First-principles data

Within DFT-r2SCAN, the (110) surface of AlF3 in Pm-3m (ending in half a plane of F over AlF) is found to have a surface energy σ of 1.1 J/m^2.

A (001) slab of C$_{4}$H$_{3}$KN$_{2}$O$_{4}$ in C2/c (O termination above K, from the bulk band edges) was studied in r2SCAN+rVV10, where its VBM depth below vacuum equals 5.8 eV.

Within DD-RSH-CAM, Ni$_{\mathrm{W}}$ in tricalcium tungstate in R$\bar{3}$ (site at 0 0 0, multiplicity 3, Wyckoff letter a) is found to have a triple acceptor level (2-/3-) above E$_{v}$ of 3.59 eV, a triple acceptor level (2-/3-) below E$_{c}$ of 2.86 eV, a transition level (3-/4-) above E$_{v}$ of 4.55 eV and a transition level (3-/4-) below E$_{c}$ of 1.89 eV.

Within DFT-r2SCAN, the (100) surface of Bi12GeO20 in I23 (ending in half a plane of O over 2 O, from the bulk band edges) is found to have a VBM depth below vacuum of 5.0 eV.

Within r2SCAN with HSE06 band edges, Mg$_{\mathrm{In}}$ in ordered In$_{1.5}$Ga$_{0.5}$O$_{3}$ in Ia$\bar{3}$ (at the chemical potential limit most favorable to the defect) (remark: further charges may be stable) is found to have an energy of defect formation with the Fermi level at the gap centre of 1.65 eV.

Within DFT-r2SCAN, F migration by the interstitial mechanism in GaSb (zinc-blende, charge -1) (remark: not checked against measurements) is found to have a 3D migration barrier of 0.68 eV.

Within r2SCAN+rVV10 with HSE06 band edges, H$_{\mathrm{i}}$ in WMoSe$_{2}$S$_{2}$ in P$\bar{6}$m2 (at the chemical potential limit most favorable to the defect) is found to have a formation energy E$_{f}$ of the defect with charge +1 for a Fermi level at the top of the valence band of 0.84 eV, a formation energy E$_{f}$ of the defect with charge 0 for a Fermi level at the top of the valence band of 2.05 eV and a formation energy E$_{f}$ of the defect with charge -1 for a Fermi level at the top of the valence band of 3.70 eV.

A (100) slab of L12 CuAu$_{3}$ (a half layer of Au termination above CuAu) was studied in DFT-r2SCAN, where its surface energy σ equals 1.2 J/m^2.

A (100) slab of Nb$_{21}$S$_{8}$ in I4/m (Nb termination above S) was studied in DFT-r2SCAN, where its vacuum work function equals 3.8 eV.

Within DFT-HSE06, a (101) slab of PbIn$_{2}$S$_{4}$ in Pnma (S termination above InS, S and PbS, from the bulk band edges) is found to have a conduction band minimum below the vacuum level of 4.7 eV.

Ge$_{\mathrm{Sb}}$ in Nb$_{2}$Ir$_{2}$GaSb in I$\bar{4}$2d (at the chemical potential limit most favorable to the defect) was studied in r2SCAN with HSE06 band edges, where its formation energy E$_{f}$ of the defect with charge 0 for a Fermi level at the top of the valence band equals 0.65 eV and its formation energy E$_{f}$ of the defect with charge -1 for a Fermi level at the top of the valence band equals 0.66 eV.

Mg$_{\mathrm{Cu}}$ in CuMg$_{2}$GaS$_{4}$ in I$\bar{4}$2m was studied in r2SCAN with HSE06 band edges, where its no. of unpaired electrons for defect charge +1 equals 0.00, its no. of unpaired electrons for defect charge 0 equals 1 and its no. of unpaired electrons for defect charge -1 equals 0.00.

Eu$_{\mathrm{Cd}}$ in CdGaPS in R3m was studied in r2SCAN with HSE06 band edges, where its zero-phonon line for electron capture in charge state +1 equals 1.58 eV, its lattice reorganization energy λ (e⁻ capture, initial q = +1) equals 0.10 eV, its free-to-bound emission peak (radiative electron capture, initial q = +1) equals 1.48 eV and its PL FWHM (300 K, electron capture, initial charge +1) equals 0.17 eV.

Within r2SCAN with HSE06 band edges, C$_{\mathrm{P}}$ in MgBeSn$_{2}$P$_{4}$ in I$\bar{4}$ (at the chemical potential limit most favorable to the defect) (remark: further charges may be stable) is found to have a formation energy E$_{f}$ of the defect with charge +1 for a Fermi level at the top of the valence band of 4.05 eV, a formation energy E$_{f}$ of the defect with charge 0 for a Fermi level at the top of the valence band of 3.38 eV and a formation energy E$_{f}$ of the defect with charge -1 for a Fermi level at the top of the valence band of 3.46 eV.

Within r2SCAN+rVV10 with HSE06 band edges, V$_{\mathrm{Cu}}$ in Cu$_{2}$GaAlTe$_{4}$ in I$\bar{4}$ (Wyckoff position 2c at (0, 0.5, 0.25), growth conditions giving the defect its lowest formation energy) is found to have an energy of defect formation with the Fermi level at the gap centre of -0.34 eV.

A (10$\bar{1}$0) slab of AgCuAl$_{2}$O$_{4}$ in P$\bar{6}$m2 (CuO$_{2}$ termination above 2 Al, from the bulk band edges) was studied in DFT-HSE06, where its VBM depth below vacuum equals 5.8 eV.

Within DFT-r2SCAN, a dilute Si solute in HfRh in Pm-3m (remark: it replaces Rh; with a chemical potential of -1.53 eV for the replaced atom) is found to have an enthalpy of dissolution of the solute from its elemental form of -0.29 eV.

A (10$\bar{1}$1) slab of barium copper tin sulfide in P3$_{1}$21 (a half layer of Ba termination above S) was studied in DFT-r2SCAN, where its half the trace of the surface stress tensor (tensile positive) equals 0.1 N/m.

The (100) surface of InAl3P4 in P-43m (ending in Al (out of InAl) over 2 P, from the bulk band edges) was studied in DFT-HSE06, where its VBM depth below vacuum equals 6.5 eV.

A random alloy of BaMo0.75Nb0.25O3 in P4/mmm was studied in r2SCAN+U, where its energy of mixing equals -57.2 meV/atom, its mixing enthalpy interaction parameter equals -1.525 eV per shared site, its crystallographic density D$_{x}$ equals 6.75 g/cm³ and its relative excess volume V^E/V$_{Vegard}$ equals 1.3 %.

Within r2SCAN with HSE06 band edges, F$_{\mathrm{O}}$ in K$_{2}$(OH)Br in P2$_{1}$/m (at the chemical potential limit most favorable to the defect) is found to have an energy of defect formation with the Fermi level at the gap centre of 1.93 eV.

Within DFT-r2SCAN, the (11-20) surface of EuBN2 in R-3c (ending in N over 2 Eu) is found to have a vacuum work function of 2.8 eV.

Within DFT-HSE06, a (010) slab of PdP$_{2}$O$_{6}$ in Pmna (a half layer of Pd termination above 2 O, from the bulk band edges) is found to have a VBM depth below vacuum of 8.3 eV.

Within r2SCAN with HSE06 band edges, P$_{\mathrm{Ga}}$ in ordered GaAs$_{0.25}$P$_{0.75}$ in P$\bar{4}$3m is found to have a no. of unpaired electrons for defect charge +2 of 0.00, a no. of unpaired electrons for defect charge +1 of 1, a no. of unpaired electrons for defect charge 0 of 0.00 and a no. of unpaired electrons for defect charge -1 of 1.

Ba$_{\mathrm{K}}$ in K$_{2}$MgH$_{4}$ in I4/mmm was studied in DFT-HSE06, where its donor level (1+/0) above E$_{v}$ equals 4.08 eV and its donor level (1+/0) below E$_{c}$ equals 0.43 eV.

Within r2SCAN with HSE06 band edges, H$_{\mathrm{i}}$ in Ba$_{2}$NdSbO$_{6}$ in R$\bar{3}$ (remark: 4f levels left out) is found to have a transition level (1+/1-) above E$_{v}$ of 3.94 eV and a transition level (1+/1-) below E$_{c}$ of 1.79 eV.

Within DFT-r2SCAN, a (010) slab of TiBi$_{2}$ in Fddd (a half layer of Ti$_{2}$Bi$_{2}$ termination above Bi) is found to have a surface energy σ of 0.7 J/m^2.

Within r2SCAN+U, a (110) slab of Sr$_{3}$CoRuO$_{6}$ in C2/c (Sr termination above O and O and, on the other side, O termination above Sr and Co) is found to have a mean surface excess energy per unit area of 1.19 J/m^2 and a mean tensile surface stress τ (in-plane average) of 0.2 N/m.

The N$_{\mathrm{O}}$–Al$_{\mathrm{Si}}$ pair in zirconium(IV) silicate in I4$_{1}$/amd was studied in DFT-r2SCAN, where its pair binding energy (positive means attraction) for Al$_{\mathrm{Si}}$′ + N$_{\mathrm{O}}^{×}$ ⇌ (Al$_{\mathrm{Si}}$–N$_{\mathrm{O}}$)′ equals -0.26 eV and its pair binding energy (positive means attraction) for Al$_{\mathrm{Si}}$′ + N$_{\mathrm{O}}$′ ⇌ (Al$_{\mathrm{Si}}$–N$_{\mathrm{O}}$)′′ equals -0.88 eV.

The (001) surface of Mg2V2O7 in C2/c (ending in Mg over O) was studied in DFT-r2SCAN, where its energy of filled surface states above the top of the valence band equals 0.10 eV and its half the trace of the surface stress tensor (tensile positive) equals -2.1 N/m.

An electron trapped by its own lattice distortion in K$_{6}$Si$_{2}$O$_{7}$ in P2$_{1}$/c was studied in DFT-r2SCAN (remark: no self-trapped carrier was found), where its self-trapping energy equals 0.00 eV.

Within DD-RSH-CAM, V$_{\mathrm{S}}$ in HgCd$_{2}$S$_{3}$ in Cmc2$_{1}$ (site at 0 0.17 0.62, multiplicity 4, Wyckoff letter a) (remark: further charges may be stable) is found to have a transition level (2+/0) above E$_{v}$ of 1.26 eV and a transition level (2+/0) below E$_{c}$ of 0.79 eV.